BiInH6 [P4/mmm], neutral H vacancy (next to 2 In), 32-atom cell, from the pure elements / SevenNet-0 (machine-learned potential) / formation energy: -0.24 eV
tantalum vanadium nitride TaVN [P4/nmm], neutral Ta vacancy, 24-atom cell, μi = μi(pure element) / SCAN (remark: doubtful: it includes the strain energy of another functional's geometry) / formation energy: 2.88 eV
Hg4TeS3 [P-43m], neutral Te vacancy, 32-atom cell, from the pure elements / PET-MAD-S 1.6 (machine-learned potential) / formation energy: 1.54 eV
MoSi4C5 [P3m1], neutral C vacancy (site 5 of 5), 40-atom cell, from the pure elements / LAK (remark: doubtful: it includes the strain energy of another functional's geometry) / formation energy: 0.64 eV
BiInO3 [R32], neutral O interstitial, 30-atom cell, from the pure elements / SevenNet-l3i5 (machine-learned potential) / formation energy: 0.74 eV
palladium arsenide PdAs2 [I4/mmm], neutral native As interstitial, arsenic-rich, 27 atoms/cell / DFT (PBE) (remark: doubtful: it includes the strain energy of another functional's geometry) / formation energy: 2.88 eV
gallium aluminum nitride GaAlN2 [Cm], neutral Ga-on-Al antisite (site 3 of 3), 48-atom cell, μi = μi(pure element) / MACE-MPA-0 (machine-learned potential) / formation energy: 1.84 eV
ZnSiO3 [C2/m], neutral Zn vacancy, 30-atom cell, μi = μi(pure element) / r2SCAN+rVV10 (remark: doubtful: it includes the strain energy of another functional's geometry) / formation energy: 6.52 eV
pyrite-type RuTe2, neutral Li interstitial, tellurium-rich, 24 atoms/cell / DFT (LDA) (remark: doubtful: it includes the strain energy of another functional's geometry) / formation energy: 0.45 eV
AlGa3As3Sb [Pm], neutral Sb-on-Ga antisite (next to 4 As), 32-atom cell, μi = μi(pure element) / DFT (LDA) (remark: doubtful: it includes the strain energy of another functional's geometry) / formation energy: 1.66 eV
zirconium titanium palladium silicide ZrTiPd2Si4 [Pm], neutral Si vacancy (site 2 of 4), 32-atom cell, μi = μi(pure element) / DFT (PBEsol) / formation energy: 0.96 eV
Cu2ZnSnS4 [I-42m], neutral Sn vacancy, 32-atom cell, from the pure elements / PET-OMat-S+D3(BJ) (machine-learned potential) / formation energy: 3.56 eV
WSiC2 [R3m], neutral C vacancy (3-fold site), 28-atom cell, μi = μi(pure element) / PET-MAD-S 1.6 (machine-learned potential) / formation energy: 2.00 eV
strontium calcium fluoride SrCa2F6 [I4/mmm], neutral F vacancy (10-fold site), 36-atom cell, μi = μi(pure element) / DFT (r2SCAN) / formation energy: 6.95 eV
Y-Ru-Bi compound YRuBi [F-43m], neutral Bi vacancy, 24-atom cell, μi = μi(pure element) / TPSS (remark: doubtful: it includes the strain energy of another functional's geometry) / formation energy: 3.26 eV
indium gallium oxide InGaO3 [R3c], neutral Ga vacancy, 40-atom cell, μi = μi(pure element) / SevenNet-0 (machine-learned potential) / formation energy: 8.20 eV
A15 GaNb3, neutral Nb vacancy, niobium-rich, 32 atoms/cell / PET-MAD-S 1.6 (machine-learned potential) / formation energy: 2.29 eV
niobium iron boride NbFeB [P31m], neutral Fe vacancy, 27-atom cell, μi = μi(pure element) / DFT (PBEsol) / formation energy: 2.46 eV
KI [Fm-3m], neutral O interstitial, 32-atom cell, K-rich / DFT (LDA) (remark: doubtful: it includes the strain energy of another functional's geometry) / formation energy: 0.11 eV
lithium silver aluminum nitride Li2AgAlN2 [Pmn21], neutral native Al interstitial, 24-atom cell, μi = μi(pure element) / MACE-MPA-0 (machine-learned potential) / formation energy: -1.04 eV
SiGe [I-4m2], neutral Ge vacancy (next to 2 Ge and 2 Si), silicon-rich, 30 atoms/cell / SCAN (remark: doubtful: it includes the strain energy of another functional's geometry) / formation energy: 3.61 eV
GeSi3O8 [C2], neutral Ge-on-Si antisite (site 1 of 2), 24-atom cell, μi = μi(pure element) / DFT (r2SCAN) (remark: doubtful: the cell isn't fully relaxed) / formation energy: 3.84 eV
Al4PAs2Sb [R3m], neutral Al-on-Sb antisite, 32-atom cell, from the pure elements / DFT (PBE) (remark: doubtful: it includes the strain energy of another functional's geometry) / formation energy: 1.59 eV
tin germanide Sn3Ge [P-4m2], neutral Sn-on-Ge antisite, (001) biaxial strain ε = -1.6%, 32-atom cell, Ge-rich limit / DFT (r2SCAN) (remark: doubtful: it includes the strain energy of another functional's geometry) / formation energy: -0.27 eV
indium gallium aluminum antimonide In2GaAlSb4 [R3m], neutral In-on-Ga antisite, 32-atom cell, μi = μi(pure element) / PET-MAD-S 1.6 (machine-learned potential) / formation energy: -0.05 eV
zirconium titanium oxide Zr3TiO8 [I-42m], neutral O vacancy (3-fold site), 24-atom cell, μi = μi(pure element) / SevenNet-l3i5 (machine-learned potential) / formation energy: 5.79 eV
TiSi3O8 [P2/m], neutral native O interstitial, 48-atom cell, μi = μi(pure element) / DFT (PBEsol) / formation energy: 2.75 eV
platinum telluride PtTe [R-3m], neutral Te-on-Pt antisite, platinum-rich, 28 atoms/cell / rev-vdW-DF2 (remark: doubtful) / formation energy: 1.74 eV
orthorhombic FeS2, neutral H interstitial, sulfur-rich, 24 atoms/cell / DFT (PBE) / formation energy: 1.89 eV
PdPtTe2S2 [Pm], neutral S-on-Te antisite (9-fold site), 24-atom cell, μi = μi(pure element) / MACE-MPA-0 (machine-learned potential) (remark: doubtful: it includes the strain energy of another functional's geometry) / formation energy: 0.10 eV
Sr3Zr3Mg2 [P-4m2], neutral Mg vacancy (8-fold site), 32-atom cell, from the pure elements / PET-MAD-S 1.6 (machine-learned potential) / formation energy: 0.86 eV
Al2AsSb [P1], neutral Al vacancy (site 1 of 6), 24-atom cell, μi = μi(pure element) / RPBE (remark: doubtful: it includes the strain energy of another functional's geometry) / formation energy: 2.57 eV